Simulation summary

At the HISS level, the tin-vacancy pair (SnGa–VN) in wurtzite gallium nitride (M<sub>tot</sub> = 0 μ_B at q = +2, M<sub>tot</sub> = 1 μ_B at q = +1) (remark: such values missed their lab check) shows a Franck–Condon energy E<sub>FC</sub> in final charge state +2, from the ground-state geometry of initial charge state +1 of 0.75 eV, a Huang–Rhys factor for lattice relaxation after the charge-state change +1 → +2, evaluated in charge state +2 of 24, an effective vibrational energy ħΩ of the charge +2 state along the +2/+1 configuration coordinate of 27 meV, a Franck–Condon energy E<sub>FC</sub> in final charge state +1, from the ground-state geometry of initial charge state +2 of 0.75 eV, a Huang–Rhys factor for lattice relaxation after the charge-state change +2 → +1, evaluated in charge state +1 of 22 and an effective vibrational energy ħΩ of the charge +1 state along the +2/+1 configuration coordinate of 29 meV.

According to optB88-vdW//rev-vdW-DF2, the reaction SiBr3I* → SiBr2I* + Br* on Si-terminated ZrSi2(021) (axes c < a < b) (remark: not checked against measurements) has a surface reaction energy ΔE, each adsorbate in its own cell of -1.58 eV.

At the DFT-r2SCAN level, (111) cleavage with Sb replacing Si atoms at the fracture plane in silicon (Fd-3m, #227) (1.95 Sb atoms/nm² (1 per 4 primitive surface cells), charge-neutral supercell, cleaved between atomic layers 2.36 Å apart, Sb on the relaxed cleavage surface) shows a net Bader charge of antimony of -0.08 e, a nearest Sb–Si separation of 2.579 Å, a height of antimony relative to the outermost substrate atom of 0.62 Å and a Sb magnetic moment of 0.01 Bohr magnetons.

At the optB88-vdW on rev-vdW-DF2 geometries level, an ordered monolayer of the alkyne C10H18 (R-C≡CH → RCC* + ½ H2, R = octyl) on bare Co(0001) surface (surface density 4.76 molecules per nm², 1 in each cell) (remark: not checked against measurements) shows a monolayer formation energy per molecule from the uncoated substrate and the vapor (negative values favorable) of -2.74 eV.

According to ωB97M-V//ωB97X-D3(BJ), the gas-phase dissociative ionization e⁻ + SiFBr → SiF + Br⁺ + 2 e⁻ (remark: not checked against measurements) has a thermochemical threshold at 0 K of 15.64 eV.

According to harmonic transition-state theory on optB88-vdW//rev-vdW-DF2, the MoCl<sub>5</sub> + SiCl<sub>3</sub> → MoCl<sub>4</sub> + SiCl<sub>4</sub> reaction with all species adsorbed on the Si-terminated (112) surface of the tetragonal phase of MoSi<sub>2</sub> (remark: the same calculation in rev-vdW-DF2 missed its lab check on barriers; a lower path, on which other bonds change too, may exist; further bonds break past the saddle) has a log10 of the forward reaction rate per site in s⁻¹ at unit coverages and 200 °C of -2.4, a log10 of the forward reaction rate per site in s⁻¹ at unit coverages and 300 °C of 0.2, a log10 of the forward reaction rate per site in s⁻¹ at unit coverages and 400 °C of 2.1 and a log10 of the reverse reaction rate per site in s⁻¹ at unit coverages and 300 °C of 6.8.

At the transition-state theory on optB88-vdW//r²SCAN+rVV10 level, the reaction Hf(NMe2)4 → C8H23HfN4* + H* (by C-H scission; Hf(NMe2)4 = tetrakis(dimethylamido)hafnium) at a full inhibitor layer of C6H6 (bound by C6H6 → C6H5* + ½ H2; 2.7 per nm²), less one molecule per cell, on clean W(110) surface (A = 1.48 nm², P = 10 Pa) (remark: not checked against measurements; assumes that the H is carried off; with estimated vibrations) shows a log10(r<sub>net</sub> / s⁻¹) per site at 150 °C, competing reactions neglected of 1.8, a log10(r<sub>net</sub> / s⁻¹) per site at 250 °C, competing reactions neglected of 0.1 and a log10(r<sub>net</sub> / s⁻¹) per site at 350 °C, competing reactions neglected of -1.0.

According to transition-state theory on rev-vdW-DF2//r²SCAN+rVV10, bis(ethylcyclopentadienyl)ruthenium adsorbed on a full inhibitor layer of (dimethylamino)trimethylsilane (bound by SiMe3(NMe2) + H* → SiC3H9* + C2H7N; 3.0 per nm²) on hydroxylated (-111) surface of monoclinic ZrO<sub>2</sub>, with 4.5 bridging OH groups per nm² (A = 1.33 nm², P = 10 Pa) (remark: not checked against measurements; with estimated vibrations) has a log10(θ) at adsorption-desorption equilibrium for the intact molecule, 250 °C, reactions ignored of -10.3.

According to LAK on r²SCAN geometries, Si<sub>3</sub>Ge (P-4m2) with a substitutional As concentration of 3.8×10²⁰/cm³ (3.12% of Ge lattice sites) (ordered alloy supercell, periodic charge-neutral doping, pristine r2SCAN lattice constants, SOC not included) (remark: not checked against measurements) has a Fermi energy referenced to the CBM (RBA, dopant-free host, same electron density) of 0.268 eV and a Fermi-level density of states N(E<sub>F</sub>) for the same number of electrons in rigid host bands of 3.2e+21 per eV per cm³.

At the r²SCAN + T-matrix and Boltzmann transport level, Si on N's site in wurtzite AlN (P63mc) (charge -1, no free-carrier scattering, 1e20 defects/cm³, averaged over directions) (remark: this method missed its lab check on dopants that give free carriers; the defect's scattering is probably a little low; the change in the bonds probably reaches beyond the atoms calculated) shows a κ<sub>lat</sub>(200 K) of 218 W/m·K, a κ<sub>lat</sub>(400 K) of 113 W/m·K and a κ<sub>lat</sub>(600 K) of 80.0 W/m·K.

At the HSE06-D3(BJ)//r²SCAN+rVV10 level, the reaction O-H* + HfCp2Cl2 → O-Hf(C5H5)2Cl* + HCl (HfCp2Cl2 = dichlorobis(cyclopentadienyl)hafnium) on a-WO<sub>3</sub> with 4.1 OH/nm² (W native oxide model) (supercell area of 1.46 nm²) (remark: r2SCAN+rVV10 missed its lab check on barriers; a lower path may exist; a structure isn't fully relaxed; one patch of a glass that a learned potential made) shows a ΔE‡ (from the adsorbed state) of 0.72 eV and a TS energy relative to separated reactants of -0.52 eV.

At the DFT-HSE06 level, a vacancy of As in free-standing monolayer arsenene (buckled honeycomb) (remark: such values missed their lab check) shows a (0/-1) thermodynamic transition level above the valence band edge of 1.72 eV, a (0/-1) thermodynamic transition level below the conduction band edge of 0.55 eV and an ε(0/-1) − E<sub>vac</sub> of -4.14 eV.

According to r²SCAN+rVV10, an unsupported ultrathin film of rutile-phase SnO<sub>2</sub> (P42/mnm) consisting of 6 cation planes parallel to (101) (adsorbate density 1 HF/27 Å² on each face) (remark: not checked against measurements) has an average bond distance of surface fluorine coordinated by 1 cation of 1.97 Å, an average Bader charge q(F) at surface sites with 1 nearest-neighbour cation of -0.74 e, a mean bond length of surface oxygen with 2 cation neighbours of 1.97 Å, an average Bader charge of 2-fold coordinated surface O of -1.21 e, a mean bond length of surface oxygen with 3 cation neighbours of 2.09 Å and an average Bader charge of 3-fold coordinated surface O of -1.29 e.

At the ωB97M(2)//PBE0-D3(BJ) level, the gas-phase reaction AlCl2(OEt) → AlCl(OEt) + Cl (remark: not checked against measurements) shows a bond dissociation enthalpy (BDE) at 298 K of 485.6 kJ mol⁻¹.

At the CCSD(T)//ωB97X-D3(BJ) level, the gas-phase electron-impact dissociative ionization Rh(OH)<sub>2</sub> + e⁻ → OH⁺ + Rh(OH) + 2e⁻ (remark: not checked against measurements) shows a thermochemical threshold at 0 K of 16.32 eV.

According to DFT-r2SCAN, rhombohedral InGaZnO<sub>4</sub> (R3m) with Hf substituting for 11.1% of the In (1.4×10²¹ dopants per cm³) (gallium and zinc occupying different crystal layers, neutral dopant superlattice, r2SCAN cell parameters of the undoped host, site symmetry m (C<sub>s</sub>), SOC excluded) (remark: not checked against measurements; another form is close in energy, and other methods may prefer it) has an Ω<sub>cell</sub> × rms electron–dopant matrix element M<sub>kk</sub>′ for k and k′ 0.73 Å⁻¹ apart at 1.51 eV from the band edge of 37 eV Å³.

At the DFT (LDA) level, a 3-layer stack of WS2 in AbA BcB CaC stacking (sites lettered from the bottom, anions in capitals, doped by two symmetric gates, carriers at 300 K, atoms held fixed) (remark: not checked against measurements; rough if the carriers fill a light pocket) shows a Fermi level (VBM set to zero) when doped with 3×10¹³ holes per square centimetre of -99 meV, a Fermi level (VBM set to zero) when doped with 1×10¹³ holes per square centimetre of -23 meV, a Fermi level (VBM set to zero) when doped with 0.3×10¹³ holes per square centimetre of 20 meV, a Fermi level position with respect to the CBM for 0.3×10¹³ electrons/cm² of -73 meV, a Fermi level position with respect to the CBM for 1×10¹³ electrons/cm² of -39 meV and a Fermi level position with respect to the CBM for 3×10¹³ electrons/cm² of -4 meV.

According to B2GP-PLYP-D3(BJ)//ωB97X-D3(BJ), gaseous CdS (name: cadmium monosulfide) (remark: not checked against measurements) has a vertical IP of 8.29 eV, an IP_ad of 8.22 eV, an E(neutral) − E(anion) with both at the neutral equilibrium geometry of 2.23 eV, an EA_adiab of 2.30 eV and an anion VDE of 2.32 eV.

At the ωB97M-V//ωB97X-D3(BJ) level, the gas-phase dissociation c-C5H10⁺ → C5H9⁺ (SMILES [CH]1CCCC1) + H (parent molecule: cyclopentane) (remark: not checked against measurements) shows a dissociation energy at 0 K of 0.95 eV.

According to LAK on r²SCAN geometries, an O atom (bonded to 1 Ga and 3 Zn at 1.87 to 2.03 Å) in amorphous In-Ga-Zn-O (In:Ga:Zn = 1:3:6) (quenched structure 4, no defects) (remark: such values missed their lab check; a learned potential made the glass) has a ¹⁷O QCC (C_Q) of -1.22 MHz.

At the PBEsol on r²SCAN geometries level, substitutional Na solute on the Zn site at the (0001) deformation fault (I2) in zinc oxide (P6<sub>3</sub>mc, #186) (in the q = -1 charge state) (remark: not checked against measurements) shows a dopant segregation energy at the site closest to the fault plane, taken from the side of the polar fault with the lower dopant energy, negative values meaning segregation is favored of 0.072 eV and a dopant segregation energy at the most favorable site near the fault, taken from the side of the polar fault with the lower dopant energy, negative values meaning segregation is favored of 0.027 eV.

According to PBE0-D3(BJ)//ωB97X-D3(BJ), gaseous WCp(CO) (name: carbonyl(cyclopentadienyl)tungsten) (remark: not checked against measurements; a ground state's spin is unsure) has a vertical IP of 7.09 eV, an IP_ad of 6.52 eV and an E(neutral) − E(anion) with both at the neutral equilibrium geometry of 0.65 eV.

At the scalar-relativistic r²SCAN level, an isolated pair of neutral Be and Pt atoms (lowest electronic state found, relative to the separate atoms) (remark: not checked against measurements) shows an interaction energy ΔE<sub>int</sub> at 0.45 Å of 683.0 eV, an interaction energy ΔE<sub>int</sub> at 0.5 Å of 498.7 eV and an interaction energy ΔE<sub>int</sub> at 0.6 Å of 280.8 eV.

At the rev-vdW-DF2 level, CsCl-type RuSi(110) slab with Ru/Si termination and a CHC adsorbate layer (A = 0.97 nm²) (remark: the surface itself rearranges) shows a work function for an areal density of 11.3 adsorbates per nm² of 3.61 eV and a mean Bader charge per adsorbate at 11.3 per nm² of -0.83 e.

At the B2GP-PLYP-D3(BJ)//ωB97X-D3(BJ) level, gaseous SnH2(NH2)2 (name: diamidodihydridotin) (remark: not checked against measurements) shows a vertical IP of 9.01 eV and an IP_ad of 8.46 eV.

At the DD-RSH-CAM level, a nitrogen dopant on an oxygen site (NO) in β-gallium oxide (4i Wyckoff site, 3 Ga neighbours, mean distance 1.87 Å) shows a shortest N–O bond length, q = +1 of 1.51 Å, an off-centre displacement of the N atom at charge +1 of 0.60 Å, a shortest N–Ga bond length, q = 0 of 1.89 Å, an off-centre displacement of the N atom at charge 0 of 0.03 Å, a shortest N–Ga bond length, q = -1 of 1.81 Å and an off-centre displacement of the N atom at charge -1 of 0.06 Å.

According to DFT-r2SCAN, Mg-substituted wurtzite ZnO (8.33% cation-site substitution) (fully relaxed Zn<sub>44</sub>Mg<sub>4</sub>O<sub>48</sub> supercell, one special quasi-random structure) (remark: not checked against measurements) has a longitudinal bulk acoustic wave velocity along the c axis, open circuit of 6.56 km/s.

According to collision-limit rate theory on ωB97M-V//ωB97X-D3(BJ), the gas-phase formation of Zn(NH<sub>2</sub>NH)Cl and HCl from ZnCl<sub>2</sub> and N<sub>2</sub>H<sub>4</sub> by protonolysis (remark: this method missed its lab check on rates; no saddle was found, and the real rate may be far lower) has a log10 of an upper bound on the fraction of collisions that lead to reaction at 100 °C in the high-pressure limit of -14.6, a log10 of an upper bound on the fraction of collisions that lead to reaction at 200 °C in the high-pressure limit of -11.3, a log10 of an upper bound on the fraction of collisions that lead to reaction at 300 °C in the high-pressure limit of -9.2 and a log10 of an upper bound on the fraction of collisions that lead to reaction at 400 °C in the high-pressure limit of -7.7.

At the optB88-vdW//rev-vdW-DF2 level, SiClI<sub>2</sub>(ads) → SiI<sub>2</sub>(ads) + Cl(ads) on Si-terminated tetragonal WSi<sub>2</sub>(112) (remark: not checked against measurements; a pose with a barely broken bond is lower) shows a surface reaction energy ΔE, each adsorbate in its own cell of -0.43 eV.

At the scalar-relativistic LDA level, the isolated neutral He–Re diatomic system (spin treatment: unrestricted, state: lowest found) (remark: unlike r2SCAN's) shows a net number of unpaired electrons at 1 Å of 1, a net number of unpaired electrons at 1.1 Å of 1 and a net number of unpaired electrons at 1.5 Å of 3.

According to B2GP-PLYP-D3(BJ)//ωB97X-D3(BJ), the gas-phase dissociative electron attachment e⁻ + SH(NEt2) → S(NEt2) + H⁻ (remark: not checked against measurements) has a thermochemical threshold at 0 K of 2.26 eV.

At the r²SCAN+rVV10 level, single W atom on freestanding graphene with a H-terminated four-atom hole (one C and its three neighbours), one H on each of 6 rim atoms (at the site where it adsorbs) (remark: this method missed its lab check) shows a distance from the sheet's mid-plane of 1.34 Å.